Calculated properties

Crystal; Case; Theory; Remark; Result
InGaZnO4 (amorphous, low density, 4.75 g/cm³); "O atom (bonded to 1 In, 1 Ga and 2 Zn; 2.92 Å from the defect) at an O vacancy (charge +2; the missing O was bonded to 1 In and 2 Zn; nearest metals In at 2.3 Å, Zn at 2.5 Å, Zn at 2.8 Å, Ga at 3.2 Å and Ga at 3.4 Å)"; DFT-r2SCAN; "such values missed their lab check; a learned potential made the glass"; "quadrupole coupling C_Q of ¹⁷O 1.14 MHz; field-gradient asymmetry η 0.42"
amorphous InZnO_x (In/Zn = 1/1); "O atom (bonded to 2 In and 2 Zn; 3.22 Å from the defect) at an O vacancy (charge 0; the missing O was bonded to 1 In and 3 Zn; nearest metals Zn at 1.5 Å, Zn at 1.7 Å, Zn at 1.7 Å, Zn at 2.7 Å and In at 3.0 Å)"; HSE06 on r²SCAN geometries; "such values missed their lab check; a learned potential made the glass; it may ionize in a larger cell; includes a lasting rearrangement of the glass"; quadrupole coupling C_Q of ¹⁷O 2.48 MHz